ordered Cs0.5K0.5NaTe [P-3m1, no. 164] | DFT (PBEsol) | lowest optical phonon at the zone centre (negative if imaginary) 42.77 cm⁻¹ | mean electronic relative permittivity 4.441 | long-wavelength refractive index (mean over directions) 2.107
IPZn [Cmcm, no. 63] | HSE06+D3(BJ) | volume 26.0 Å³ per atom
ZnPbSn2P3Sb [P1], +1% biaxial strain in the (100) plane, other dimensions held | GAM (remark: without LO-TO splitting) | highest zone-center phonon 306 cm⁻¹
AlV2Zn5 [C222, no. 21] | DFT (r2SCAN) | formation energy -0.02 eV per atom
NbPtTa2 [P4/mmm, no. 123] | DFT (PBEsol) | bulk modulus 235 GPa
AsCsK2 [Fm-3m, no. 225] | DFT (r2SCAN) | volume 35.4 Å³ per atom
Mo2Si4VZr [Pmm2, no. 25] | PET-MAD-S 1.6 (machine-learned potential) | bulk modulus 152 GPa
CaCu2SiAs [I4mm] | WC | density of states within about 0.2 eV of the Fermi level 0.214 states/eV per atom
Zn3HgS2Se2 [C2] | r2SCAN+D3(BJ) | formation energy -0.75 eV per atom
AlNbO4 [Cmmm], -1% biaxial strain in the (100) plane | DD-r2SCANH | calculated smallest direct gap 3.590 eV
ClFr2I4NbSe [I4mm, no. 107] | DFT (PBEsol) | formation energy -1.20 eV per atom
Lu2S7Zr2 [Fd-3m, no. 227] | SevenNet-l3i5 (machine-learned potential) | shear modulus (Hill average) 26.78 GPa | Young's modulus (Hill average) 72.36 GPa | elastic constant C11 136.7 GPa | elastic constant C12 53.11 GPa | elastic constant C44 19.72 GPa | Poisson's ratio (Hill average) 0.351
MgO8S2Sr [P-3m1, no. 164] | DFT (r2SCAN) | volume 13.1 Å³ per atom
ordered Cd0.8Zn0.2S0.8Te0.2 [I-4m2, no. 119] | AM05+U | electron effective mass 0.10 electron masses
CdAl4As4S [R3m] | DFT (r2SCAN) | lattice constant a 4.029 Å | lattice constant c 49.66 Å | density 3.940 g/cm³ | mean distance to the nearest neighbour 2.433 Å
Li2Sr2BrCl5 [P1] | DFT (PBEsol) | shear modulus (Hill average) 9.94 GPa | Young's modulus (Hill average) 25.38 GPa | Poisson's ratio (Hill average) 0.277 | longitudinal speed of sound in a polycrystal 3.275 km/s | transverse speed of sound in a polycrystal 1.820 km/s
CaN2 [I4/mmm, no. 139] | GAM | density of states within about 0.2 eV of the Fermi level 0.469 states/eV per atom | mean Fermi velocity 5.171 10⁵ m/s | Drude plasma energy (mean over directions) 5.180 eV | Drude plasma energy (in the basal plane) 4.296 eV | Drude plasma energy (along c) 6.601 eV | resistivity times mean free path, ρλ (mean over directions) 10.59 10⁻¹⁶ Ω m²
ordered Cd0.5Zn0.5SnTe2 [C2/m, no. 12] | r2SCAN+SOC | density of states within about 0.2 eV of the Fermi level 0.248 states/eV per atom
Mg2ZnO3 [P3m1] | vdW-DF2 | volume 12.6 Å³ per atom
C5Mo2W2Zr [P3m1, no. 156] | DFT (r2SCAN) | volume 10.9 Å³ per atom
Al2MoPt [P4/mmm, no. 123], biaxially strained by -2% in the (001) plane | DFT (PBEsol) | density of states within about 0.2 eV of the Fermi level 0.733 states/eV per atom | mean Fermi velocity 3.148 10⁵ m/s | energy relative to the unstrained cell 4.144 meV/atom | mean in-plane stress, positive in tension -2.346 GPa
FeGaO3 [P63/mmc, no. 194] | PBEsol+DMFT (remark: not the ground state) | largest lasting moment of a d shell in the paramagnet 4.767 μB | largest instantaneous moment of a d shell 4.788 μB
InNb3Zn2 [P4/mmm, no. 123] | hybrid DFT (HSE06) (remark: without LO-TO splitting) | highest zone-center phonon 239 cm⁻¹
Ti2NbIr [Ama2] | PET-OMAD-S (machine-learned potential) | lowest optical phonon at the zone centre (negative if imaginary) 115.0 cm⁻¹